At the PBEsol level, LiZrRuBi (F-43m) (remark: doubtful) shows an orientationally averaged electronic relative permittivity εr,∞ of 20.55 and a n_avg (long-wavelength limit, mean over directions) of 4.534.
According to r2SCAN, In₂K₃Cl₅ (I4/mmm) has an orientationally averaged electronic relative permittivity εr,∞ of 3.388 and a n_avg (long-wavelength limit, mean over directions) of 1.841.
At the PBEsol level, Sr4ZrPb3O12 (P-1) shows an orientationally averaged electronic relative permittivity εr,∞ of 5.708 and a n_avg (long-wavelength limit, mean over directions) of 2.389.
According to PBEsol, LaKSSe (R3m) has an orientationally averaged electronic relative permittivity εr,∞ of 5.166, a n_avg (long-wavelength limit, mean over directions) of 2.273 and an optical anisotropy Δn (ne − no) of -0.335.
At the PBEsol level, PbK₆GeSe₆ (Cm) shows an orientationally averaged electronic relative permittivity εr,∞ of 5.196 and a n_avg (long-wavelength limit, mean over directions) of 2.279.
According to r2SCAN+D4, Ag₂CuC₃N₃Se₃ (Cm) has an orientationally averaged electronic relative permittivity εr,∞ of 3.811 and a n_avg (long-wavelength limit, mean over directions) of 1.952.
According to PBEsol, Rb₂GeCl₅Br (I4mm) has an orientationally averaged electronic relative permittivity εr,∞ of 3.146 and a n_avg (long-wavelength limit, mean over directions) of 1.774.
According to r2SCAN+D3(BJ)-ATM, YAgSSe (Cmm2) (+2.25% uniaxial strain along [010], other dimensions held) (remark: doubtful) has an orientationally averaged electronic relative permittivity εr,∞ of 7.457 and a n_avg (long-wavelength limit, mean over directions) of 2.731.
According to PBEsol, Li₂SiSe₃ (Imm2) (remark: doubtful) has an orientationally averaged electronic relative permittivity εr,∞ of 5.354 and a n_avg (long-wavelength limit, mean over directions) of 2.314.
According to r2SCAN+D3(BJ), GaAl₂Ag₃O₆ (C2/m) has an orientationally averaged electronic relative permittivity εr,∞ of 5.402 and a n_avg (long-wavelength limit, mean over directions) of 2.324.
At the PBEsol level, Cd₂Pb₃S₂Se₃ (R3m) (remark: doubtful) shows an orientationally averaged electronic relative permittivity εr,∞ of 16.35 and a n_avg (long-wavelength limit, mean over directions) of 4.043.
According to PBEsol, TlAgNa₂Cl₆ (R3) (remark: doubtful) has an orientationally averaged electronic relative permittivity εr,∞ of 5.142 and a n_avg (long-wavelength limit, mean over directions) of 2.268.
At the LDA level, PbSiTeO6 (P312) shows an orientationally averaged electronic relative permittivity εr,∞ of 4.246, a n_avg (long-wavelength limit, mean over directions) of 2.061 and an optical anisotropy Δn (ne − no) of 0.004.
According to PBEsol, Rb2NbSeCl5 (I4mm) (at 4 GPa) (remark: doubtful) has an orientationally averaged electronic relative permittivity εr,∞ of 4.778 and a n_avg (long-wavelength limit, mean over directions) of 2.186.
According to HLE16, Be₄S₃O (Amm2) has an orientationally averaged electronic relative permittivity εr,∞ of 4.162 and a n_avg (long-wavelength limit, mean over directions) of 2.040.
At the LDA level, AlNaPo₂ (I4/mcm) (remark: doubtful) shows an orientationally averaged electronic relative permittivity εr,∞ of 10.27 and a n_avg (long-wavelength limit, mean over directions) of 3.205.